DFT-r2SCAN predicts that orthorhombic ordered In0.5Al0.5P0.75Sb0.25 (No. 38) (Ima2-type ordering) (remark: doubtful: it includes the strain energy of another functional's geometry) has a ΔE relative to the Cmm2 configuration of 8.915 meV atom⁻¹.
DFT-r2SCAN predicts that Hf2SnSiO8 (Cmmm) has a ΔE relative to the Cmm2 configuration of -13.11 meV atom⁻¹.
DFT-PBE predicts that cubic TaLi3Se2Te2 (No. 216) (remark: doubtful: it includes the strain energy of another functional's geometry) has a ΔE relative to the Cmm2 configuration of 3.198 meV atom⁻¹.
DFT-PBE predicts that Cu3TaAs2I2 (Cm) (remark: doubtful: it includes the strain energy of another functional's geometry) has a ΔE relative to the Cmm2 configuration of 59.36 meV atom⁻¹.
DFT-PBEsol predicts that tetragonal ordered In0.625Sc0.375N (No. 111) has a ΔE relative to the Cmm2 configuration of 3.222 meV atom⁻¹.